Calculated properties

Sn2GeSi (space group P-6m2, No. 187), neutral Sn vacancy (next to 3 Ge and 1 Sn), 32 atoms/cell by DFT (r2SCAN) -> average displacement of first-nearest-neighbor atoms away from the defect site -0.195 Å, maximum displacement of a host atom from its unrelaxed position 0.345 Å
Zr4RuRh3 (space group Amm2, No. 38) by DFT (r2SCAN) (remark: doubtful: the cell and its end members may not have kept one structure) -> ZrRh–ZrRu mixing energy (Cmcm endmembers as reference) -28.88 meV/atom
Tl5InS4 (space group C2/m), sheet, 1 layer by hybrid DFT (HSE06) -> theoretical minimum direct energy gap 1.872 eV
Sc6PtSe2 (space group P-62m, No. 189), (10-10) surface, slab thickness = 6.5 Å by HSE12s -> theoretical energy gap 0.00 eV
Cs3PSeS2 (space group Cm) by hybrid DFT (HSE06) -> theoretical energy gap 3.19 eV
HfCoSi (space group I4/mmm, No. 139) by r²SCAN+rVV10 -> electronic density of states near the Fermi level (within about 0.2 eV) 0.547 states/eV per atom
SnGe9Si2 (space group P-4m2), Sb substituting for Sn, 1 in 4 by DFT (r2SCAN) -> a-axis lattice constant 4.050 Å, unit cell dimension c 17.09 Å, average of the 4 shortest interatomic distances from the doping site 2.643 Å, change in average atomic volume 0.574 %
TiTa (space group P4/nmm, No. 129), (100) surface, slab thickness = 11.4 Å by SG4 -> specific surface energy 2.25 J/m²
Ti2CrCo (space group P4/mmm, No. 123), (110) surface, slab thickness = 4.2 Å by DFT (r2SCAN) -> specific surface energy 2.30 J/m²
In8P7As (space group Amm2, No. 38), neutral In vacancy (site 2 of 6), 32 atoms/cell by DFT (LDA) (remark: doubtful) -> total spin magnetic moment of the cell 0.000 μ_B, maximum local spin moment 0.000 μ_B
La3Co2Ni4 (space group C2/m, No. 12), (010) surface, slab thickness = 4.0 Å by DFT (r2SCAN) -> average nearest-neighbor distance 2.398 Å, film thickness (nucleus to nucleus) 2.482 Å, shortest interatomic distance d_min 2.234 Å
Sr2Ni3RuGe4 (space group C222, No. 21) by DFT (r2SCAN) -> theoretical density 6.792 g/cc, average nearest-neighbor distance 2.534 Å, a-axis lattice constant 5.831 Å, unit cell dimension b 10.66 Å, unit cell dimension c 5.846 Å, average distance from Ru to its 4 nearest neighbors 2.413 Å
A15 Nb3Ge (space group Pm-3n), Y substituting for Nb, 1 in 24 by DFT-PBEsol -> energy of substitution 1.18 eV
V2Ru2Ga (space group Cmcm) by HISS -> theoretical energy gap 0.00 eV
MgZr2Pd9 (space group P4/mmm, No. 123), neutral Mg on the Pd site (site 2 of 4), 24 atoms/cell by DFT (r2SCAN) -> electronic density of states near the Fermi level (within about 0.4 eV) 0.248 states/eV per atom
Zn2CdHgTeSe3 (space group Cm) by DFT-PBEsol -> Zn2CdHgSe4–Zn2CdHgTe4 mixing energy (I-42m endmembers as reference) 8.456 meV/atom